Within DFT-HSE06, AgNi2Ru3 in #156 is found to have a calculated band gap of 0.00 eV. BeZnTe2 in Cm was studied in GLLB-SC, where its harmonic average of the effective mass of holes over crystal directions equals 0.300 mₑ. LaPd2Sn in #166 was studied in SCAN+rVV10, where its mean density of states in a window of roughly ±0.2 eV centred on EF equals 0.610 states/eV per atom and its average Fermi velocity equals 5.472 10⁵ m/s. Within GAM, Nb2RuTaW2 in #65 is found to have a mean atomic volume of 16.6 Å^3/atom. Within DFT (LDA), Ca2CuIrN2 in #47 is found to have a mean density of states in a window of roughly ±0.2 eV centred on EF of 0.325 states/eV per atom. AsK4Na2P in #187 was studied in HISS, where its elastic constant C13 equals 8.95 GPa, its elastic constant C33 equals 30.16 GPa, its elastic constant C44 equals 10.69 GPa, its ν (Hill average) equals 0.233, its isotropic aggregate VP equals 4.109 km s⁻¹ and its transverse elastic wave velocity in the polycrystal equals 2.425 km s⁻¹. Within SevenNet-0 (machine-learned potential), Al5La3Ni in #189 is found to have an elastic constant C44 of 31.80 GPa, a ν (Hill average) of 0.331, an isotropic aggregate VP of 4.346 km s⁻¹, a transverse elastic wave velocity in the polycrystal of 2.184 km s⁻¹ and an elastic Debye temperature θD of 257.7 K. Al2AsIn2N3 in #35 (P = 4.5 GPa) was studied in MS2, where its calculated band gap equals 0.00 eV. CdCuInMgSe4 in #8 was studied in optB88-vdW, where its formation energy equals -0.68 eV per atom. Within MACE-MPA-0 (machine-learned potential), Au7Sn in #225 is found to have an isotropic aggregate VP of 2.813 km s⁻¹, a transverse elastic wave velocity in the polycrystal of 0.782 km s⁻¹ and an elastic Debye temperature θD of 99.95 K. Within DFT-PBEsol, KSe (dipotassium diselenide) in #71 is found to have a density ρ of 2.787 g/cm³, a ⟨dNN⟩ of 2.853 Å, a lattice parameter a of 4.954 Å, a cell parameter along the c axis of 8.967 Å and a ⟨d⟩ from the K site to its 5 NNs of 3.304 Å. Cu4Mg3Zr in #229 was studied in HISS+SOC, where its mean density of states in a window of roughly ±0.2 eV centred on EF equals 0.602 states/eV per atom. Within DFT-PBEsol, BeCsP in #194 (remark: doubtful: two programs disagree under PBEsol) is found to have a lattice thermal conductivity κL along c at room temperature of 4.912 W/m·K. Within DFT-HSE06, Nb2Ti6VZn3 in #65 (+2.4% biaxial strain parallel to (001)) is found to have a mean density of states in a window of roughly ±0.4 eV centred on EF of 0.992 states/eV per atom, a strain-induced change in total energy of 7.239 meV per atom and an average in-plane normal stress (+ tensile, − compressive) of 2.813 GPa. HfMgNiPd in #35 was studied in LDA (VWN), where its mean density of states in a window of roughly ±0.4 eV centred on EF equals 0.606 states/eV per atom. Br8TiZr in #3 was studied in HSE06+D3, where its calculated Eg^dir equals 3.174 eV. Within DFT-PBEsol, Co2InPdSb in #156 is found to have an incompressibility of 148 GPa. Sc4InGaC2 in P-6m2 was studied in SevenNet-l3i5 (machine-learned potential), where its mean atomic volume equals 18.1 Å^3/atom. Ge5SiN8 in F-43m was studied in DFT-r2SCAN, where its wavenumber of the lowest-lying optical phonon at the Brillouin zone centre (negative if imaginary) equals 151.1 cm⁻¹, its average lattice thermal conductivity at room temperature equals 46.99 W/m·K and its lattice thermal conductivity (κxx + κyy + κzz)/3 at room temperature with one isotope per element equals 49.66 W/m·K. Ga3P2Sb in #115 (constrained to the Al3P2Sb lattice) was studied in PET-MAD-S 1.6+D3(BJ) (machine-learned potential), where its wavenumber of the lowest-lying optical phonon at the Brillouin zone centre (negative if imaginary) equals 49.27 cm⁻¹. La4O4STe in #65 was studied in r2SCAN+D4 (remark: without LO-TO splitting), where its highest phonon wavenumber at q = 0 (without LO–TO splitting) equals 542 cm⁻¹. Within PET-OMat-S (machine-learned potential), Ba2SeTe in #123 is found to have a ΔE relative to R-3m of 21.43 meV per atom. Within DFT-HSE06, NaGeO6I in P312 (remark: without LO-TO splitting) is found to have a highest phonon wavenumber at q = 0 (without LO–TO splitting) of 742 cm⁻¹. Within DFT-r2SCAN, F3MoNa3O3 in #146 is found to have a static εr of 6.0.